amorphous In-Zn oxide (In:Zn = 2:1), O atom (of a hydroxyl; neighbours Zn at 2.08 Å (which has 5 O), In at 2.17 Å (6 O), In at 2.32 Å (6 O); H at 0.981 Å; 0.98 Å from the defect) at interstitial H (charge -1; as a hydroxyl; nearest metals In at 2.2 Å, In at 2.5 Å, Zn at 2.5 Å, In at 2.9 Å and Zn at 3.2 Å)
functional: r²SCAN ΔSCF
remark: a learned potential made the glass; it may ionize in a larger cell; metals trap two of the electrons, and in HSE06 such forms are almost never as stable as charge +1; without the cell's charged background, about 0.2 eV higher per unit of positive charge
O 1s core-level shift (CLS) from the mean O binding energy in the pristine film: 1.17 eV

rutile titanium dioxide [P42/mnm], Au at the Ti position, charge +1, atom: O with 2 Ti at 1.98 to 2.00 Å and 1 Au at 1.99 Å, 2.0 Å from the defect
functional: PBEsol ΔSCF on r²SCAN geometries
remark: such values missed their lab check; less sure, as charge may have moved towards the hole
EB(O 1s) − EB(O 1s, perfect crystal): 0.40 eV

monoclinic-phase (001) HfO2 on top of a-SiO2, O atom (bonded to 4 Hf at 2.18 to 2.23 Å; 3.1 Å from the defect's centre; 2.6 Å into the monoclinic HfO2 from the interface) at an O vacancy (charge 0; 0.8 Å into the monoclinic HfO2 from the interface) in a stack
functional: HSE06 ΔSCF
remark: atoms' shifts narrowly missed their lab check; one small model of the interface
O 1s core-level shift relative to the mean binding energy inside the defect-free monoclinic HfO2: 0.02 eV

amorphous Ga-Zn oxide (Ga:Zn = 1:1), O atom (neighbours Ga at 1.87 Å (which has 4 O), Zn at 1.97 Å (4 O), Zn at 2.05 Å (4 O), Zn at 2.07 Å (4 O)), defect-free, quenched sample 7
functional: LAK ΔSCF on r²SCAN geometries
remark: not checked against measurements; a learned potential made the glass
O 1s core-level shift (CLS) from the mean O binding energy in the pristine film: 0.26 eV

monoclinic HfO2 [P21/c], Y on Hf's site next to a vacancy of O, charge +1, on the O site with 3 Hf at 2.04 to 2.14 Å, atom: O with 2 Hf at 1.99 to 2.09 Å and 1 Y at 2.24 Å, 2.2 Å from the defect
functional: r²SCAN ΔSCF
remark: such values missed their lab check
O 1s BE shift referenced to the same crystallographic site in the pristine host: 0.19 eV
O 1s core-level binding energy shift relative to the average over O sites in the perfect crystal: -0.05 eV
initial-state contribution to the O 1s core-level shift relative to the same site in the perfect crystal: 0.22 eV
ΔEB(O 1s) due to final-state effects (vs. the same site in the pristine host): -0.03 eV

β-Ga2O3 [C2/m], Hf on Ga's site next to Mg on Ga's site, charge 0, on the Ga site with 6 O at 1.94 to 2.07 Å, atom: O with 2 Ga at 1.86 to 2.02 Å, 1 Hf at 2.10 Å and 1 Mg at 2.19 Å, 2.1 Å from the defect
functional: PBEsol ΔSCF on r²SCAN geometries
remark: such values missed their lab check
O 1s BE shift referenced to the same crystallographic site in the pristine host: -0.03 eV
O 1s core-level binding energy shift relative to the average over O sites in the perfect crystal: 0.08 eV

hydroxylated hexagonal La2O3(0001) (10.0 OH/nm²), surface O atom (bonded to H and 2 La; accepting an H bond from O, donating an H bond to O; 0.4 Å below the adsorbate-free surface's top heavy atom) beside the adsorbed product of the step OH* + H2O2 → OOH* + H2O, coverage 0.83 × 10¹⁴ cm⁻²
functional: HSE06 ΔSCF on r²SCAN+rVV10 geometries
remark: its lab check passed, but had no case like this; one of several forms of this termination; the surface is metastable, as it has a lower form; the substrate's O line converged slowly; the product may have lower forms; a little less sure, as it converged slowly
O 1s binding energy shift relative to the substrate peak: 2.37 eV

alpha-quartz silica [P3221], Zr–K defect pair (Zr_Si–K_i), charge +1, atom: O with 1 Si at 1.61 Å, 1 Zr at 1.96 Å and 1 K at 2.96 Å, 2.0 Å from the defect
functional: PBEsol ΔSCF on r²SCAN geometries
remark: such values missed their lab check
EB(O 1s) − EB(O 1s, perfect crystal): -0.10 eV

SiO2 on (001) silicon, O atom (bonded to 2 Si at 1.58 to 1.68 Å with an angle of 159°; 2.6 Å from the defect's centre; 0.6 Å into the amorphous SiO2 from the interface) at a regular Si-Si bond with added F (charge +1; 0.2 Å into the amorphous SiO2 from the interface) in a stack
functional: PBEsol ΔSCF on HSE06 geometries
remark: atoms' shifts narrowly missed their lab check; one small model of the interface
core-level shift (CLS) of O 1s from its mean binding energy inside the pristine (defect-free) amorphous SiO2: 0.29 eV
ΔE_init(O 1s) relative to the mean binding energy inside defect-free a-SiO2: 1.18 eV
final-state contribution to the O 1s core-level shift relative to the mean line inside defect-free amorphous SiO2: -0.89 eV

bare MgO(100) surface, O atom (bonded to H and C, and to Mg of the surface; donating an H bond to O) of intact adsorbed hexafluoroacetylacetone (enol), coverage 0.71 × 10¹⁴ cm⁻²
functional: PBEsol ΔSCF on r²SCAN+rVV10 geometries
remark: not checked against measurements; at best metastable, as a reacted form is lower; a bond of the surface opens
core-electron binding-energy shift of O 1s relative to O bonded to H and C in Hhfac vapour: -3.45 eV

hydroxylated α-Al2O3(0001) surface with 15.3 bridging OH groups per nm², O atom (in a molecule with no bond to the surface; bonded to C and Si; one of 3 alike) of intact adsorbed (3-aminopropyl)triethoxysilane, coverage 0.73 × 10¹⁴ cm⁻²
functional: PBEsol ΔSCF on r²SCAN+rVV10 geometries
remark: not checked against measurements
core-level O 1s binding-energy shift (relative to O bonded to C and Si in gaseous APTES): -0.16 eV

amorphous InGaZnO_x (In/Ga/Zn molar ratio 1/3/6), O atom (neighbours Zn at 1.88 Å (which has 4 O), Zn at 1.89 Å (4 O), Zn at 1.92 Å (3 O), Zn at 2.37 Å (4 O); 2.66 Å from the defect) at interstitial H (charge -1; as H on metal; nearest metals Zn at 1.7 Å, Zn at 1.7 Å, Zn at 3.1 Å, Zn at 3.1 Å and Zn at 3.3 Å)
functional: r²SCAN ΔSCF
remark: not checked against measurements; a learned potential made the glass; usually not the lowest form at this charge; without the cell's charged background, about 0.2 eV higher per unit of positive charge
O 1s core-level shift (CLS) from the mean O binding energy in the pristine film: -0.94 eV

amorphous Ga-Zn oxide (Ga:Zn = 5:1), O atom (neighbours Ga at 1.85 Å (which has 4 O), Ga at 2.02 Å (4 O), Ga at 2.06 Å (5 O), Ga at 2.13 Å (6 O)), defect-free, quenched sample 8
functional: HSE06 ΔSCF on r²SCAN geometries
remark: not checked against measurements; a learned potential made the glass
O 1s core-level shift (CLS) from the mean O binding energy in the pristine film: 0.45 eV

a-ZrO2 on a-Al2O3, O atom (bonded to 2 Al at 1.80 to 2.07 Å and 1 Zr at 2.07 Å; 3.0 Å from the defect's centre; 0.9 Å into the amorphous Al2O3 from the interface) at interstitial H (charge -1; 3.1 Å into the amorphous Al2O3 from the interface) in a stack
functional: PBEsol ΔSCF on HSE06 geometries
remark: atoms' shifts narrowly missed their lab check; one small model of the interface; includes a wider rearrangement of the stack; includes this model's interface dipole
core-level shift (CLS) of O 1s from its mean binding energy inside the pristine (defect-free) amorphous ZrO2: 0.44 eV
ΔE_init(O 1s) relative to the mean binding energy inside defect-free a-ZrO2: -0.09 eV
final-state contribution to the O 1s core-level shift relative to the mean line inside defect-free amorphous ZrO2: 0.53 eV

In2O3 with an amorphous structure, O atom (neighbours In at 2.08 Å (which has 5 O), In at 2.16 Å (6 O), In at 2.20 Å (4 O), In at 2.24 Å (5 O); 2.52 Å from the defect) at interstitial H (charge -1; as H on metal; nearest metals In at 1.9 Å, In at 2.0 Å, In at 2.9 Å, In at 3.3 Å and In at 3.4 Å)
functional: HSE06 ΔSCF on r²SCAN geometries
remark: not checked against measurements; a learned potential made the glass; the structure isn't a minimum in HSE06; usually not the lowest form at this charge; without the cell's charged background, about 0.2 eV higher per unit of positive charge
O 1s core-level shift (CLS) from the mean O binding energy in the pristine film: 0.14 eV

a-Al2O3 on a-InGa3Zn2O8, O atom (bonded to 2 Ga at 1.85 to 1.89 Å and 1 Zn at 2.05 Å; 4.7 Å from the defect's centre; 1.0 Å into the amorphous InGa3Zn2O8 from the interface) at N on O's site with added H (charge 0; 1.0 Å into the amorphous InGa3Zn2O8 from the interface) in a stack
functional: r²SCAN ΔSCF on HSE06 geometries
remark: atoms' shifts narrowly missed their lab check; one small model of the interface
O 1s core-level shift relative to the same atom in the defect-free structure: 0.01 eV